[SevenNet-0+D3(BJ) (machine-learned potential)] MgY2HfO6 in P21/c, P substituting for O (site 3 of 3), 1 in 24: substitution energy E_sub = 7.21 eV